DFT-PBEsol run on Rb₂H₄SeSI₂ (Pmm2) finished: directionally averaged hole effective mass (harmonic mean) = 0.798 m₀, frequency of the highest optical mode at Γ in the computed cell = 2357 cm^-1, mixing enthalpy with respect to Pmma RbH₂SeI and Pmma RbH₂SI = 0.128 meV per atom
r2SCAN+D4 run on Ca3BiBrCl2 (P4/mmm) finished: directionally averaged hole effective mass (harmonic mean) = 0.355 m₀
rVV10 run on Sr₃La₂O₆ (I4/mmm) (remark: doubtful) finished: directionally averaged hole effective mass (harmonic mean) = 1.484 m₀
DFT (LDA) run on Zn3WN4 (I-42m) (remark: doubtful) finished: directionally averaged hole effective mass (harmonic mean) = 0.839 m₀
DFT (r2SCAN) run on YRhTe (F4̄3m) finished: directionally averaged hole effective mass (harmonic mean) = 0.157 m₀
DFT-PBEsol run on Mg2AlGa3O8 (R-3m) finished: directionally averaged hole effective mass (harmonic mean) = 1.410 m₀, Hill shear modulus = 82.27 GPa, polycrystalline Young's modulus (Hill) = 214.0 GPa, second-order elastic constant C11 = 315.0 GPa, second-order elastic constant C12 = 127.3 GPa
PBEsol+U run on BaSr₂NiSi₂O₈ (P3̄m1) (remark: doubtful) finished: directionally averaged hole effective mass (harmonic mean) = 2.216 m₀
BLYP run on Ba₂La₂NaAgS₆ (Amm2) finished: directionally averaged hole effective mass (harmonic mean) = 0.818 m₀
TASK run on ordered Ga₀.₅In₀.₅S (R3m) (remark: doubtful) finished: directionally averaged hole effective mass (harmonic mean) = 0.453 m₀
DFT (r2SCAN) run on Cs₂KOCl (P4/mmm) finished: directionally averaged hole effective mass (harmonic mean) = 0.941 m₀
DFT (r2SCAN) run on AuAlS₂ (I4̄2d) finished: directionally averaged hole effective mass (harmonic mean) = 0.765 m₀, frequency of the highest optical mode at Γ in the computed cell = 445.3 cm^-1
DFT-PBEsol run on CaAg₂Te₂ (P3̄m1) finished: directionally averaged hole effective mass (harmonic mean) = 0.211 m₀, Hill shear modulus = 14.39 GPa, polycrystalline Young's modulus (Hill) = 39.41 GPa, second-order elastic constant C11 = 76.61 GPa, second-order elastic constant C12 = 40.78 GPa
mBEEF run on LaInS₃ (Pnma) finished: directionally averaged hole effective mass (harmonic mean) = 0.688 m₀
DFT-PBEsol run on InGa₆N₇ (R3m) finished: directionally averaged hole effective mass (harmonic mean) = 0.501 m₀, Hill shear modulus = 92.64 GPa, polycrystalline Young's modulus (Hill) = 236.6 GPa, second-order elastic constant C11 = 324.7 GPa, second-order elastic constant C12 = 110.0 GPa
DFT (LDA) run on Cd₃Zn₃SeTe₅ (P3m1) (remark: doubtful: the gap is so narrow that the bands may be inverted) finished: directionally averaged hole effective mass (harmonic mean) = 0.132 m₀
DFT-PBEsol run on Cs₂KLa₃Te₆ (C2/m) finished: directionally averaged hole effective mass (harmonic mean) = 0.472 m₀, Hill shear modulus = 14.26 GPa, polycrystalline Young's modulus (Hill) = 36.30 GPa, Hill-averaged Poisson ratio = 0.273, longitudinal wave speed c_L in a polycrystal = 3.000 km/s